Computed values

With scalar-relativistic r2SCAN, we obtain for an isolated pair of neutral Ne and Ga atoms (lowest electronic state found, spin-unrestricted) an expectation value of the S² operator with the atoms 1 Å apart of 0.76, an expectation value of the S² operator with the atoms 1.1 Å apart of 0.76, an expectation value of the S² operator with the atoms 1.2 Å apart of 0.76, an expectation value of the S² operator with the atoms 1.3 Å apart of 0.76, an expectation value of the S² operator with the atoms 1.4 Å apart of 0.76 and an expectation value of the S² operator with the atoms 1.5 Å apart of 0.76.
Calculations on a free pair of neutral indium and tantalum atoms (lowest-energy spin-unrestricted solution found) with scalar-relativistic r2SCAN yield an expectation value of the S² operator with the atoms 2.6 Å apart of 6.05.
Calculations on a free pair of neutral helium and bromine atoms (lowest-energy spin-unrestricted solution found) with scalar-relativistic r2SCAN yield an expectation value of the S² operator with the atoms 1.3 Å apart of 0.75, an expectation value of the S² operator with the atoms 1.4 Å apart of 0.75, an expectation value of the S² operator with the atoms 1.5 Å apart of 0.75, an expectation value of the S² operator with the atoms 1.6 Å apart of 0.75, an expectation value of the S² operator with the atoms 1.8 Å apart of 0.75 and an expectation value of the S² operator with the atoms 2 Å apart of 0.75.
With scalar-relativistic r2SCAN, we obtain for a free pair of neutral barium and hafnium atoms (lowest-energy spin-unrestricted solution found) an expectation value of the S² operator with the atoms 0.9 Å apart of 2.01, an expectation value of the S² operator with the atoms 1 Å apart of 2.01, an expectation value of the S² operator with the atoms 1.1 Å apart of 2.02, an expectation value of the S² operator with the atoms 1.2 Å apart of 2.02, an expectation value of the S² operator with the atoms 1.3 Å apart of 6.02 and an expectation value of the S² operator with the atoms 1.4 Å apart of 6.01.
Calculations on a free pair of neutral scandium and copper atoms (lowest-energy spin-unrestricted solution found) with scalar-relativistic r2SCAN yield an expectation value of the S² operator with the atoms 1.8 Å apart of 2.01, an expectation value of the S² operator with the atoms 2 Å apart of 2.01 and an expectation value of the S² operator with the atoms 2.2 Å apart of 2.01.
With scalar-relativistic r2SCAN, we obtain for a free pair of neutral iodine and tantalum atoms (lowest-energy spin-unrestricted solution found) an expectation value of the S² operator with the atoms 0.9 Å apart of 0.00, an expectation value of the S² operator with the atoms 1 Å apart of 0.00, an expectation value of the S² operator with the atoms 1.1 Å apart of 0.00, an expectation value of the S² operator with the atoms 1.2 Å apart of 0.00, an expectation value of the S² operator with the atoms 1.3 Å apart of 0.00 and an expectation value of the S² operator with the atoms 1.4 Å apart of 2.01.
Calculations on an isolated pair of neutral Ca and Ta atoms (lowest electronic state found, spin-unrestricted) with scalar-relativistic r2SCAN yield an expectation value of the S² operator with the atoms 1.3 Å apart of 3.76, an expectation value of the S² operator with the atoms 1.4 Å apart of 3.77, an expectation value of the S² operator with the atoms 1.5 Å apart of 3.78, an expectation value of the S² operator with the atoms 1.6 Å apart of 3.79, an expectation value of the S² operator with the atoms 1.8 Å apart of 8.80 and an expectation value of the S² operator with the atoms 2 Å apart of 8.87.
With scalar-relativistic r2SCAN, we obtain for a free pair of neutral antimony and tantalum atoms (lowest-energy spin-unrestricted solution found) an expectation value of the S² operator with the atoms 1.5 Å apart of 2.49, an expectation value of the S² operator with the atoms 1.6 Å apart of 2.72, an expectation value of the S² operator with the atoms 1.8 Å apart of 2.01, an expectation value of the S² operator with the atoms 2 Å apart of 2.01, an expectation value of the S² operator with the atoms 2.2 Å apart of 2.04 and an expectation value of the S² operator with the atoms 2.4 Å apart of 2.18.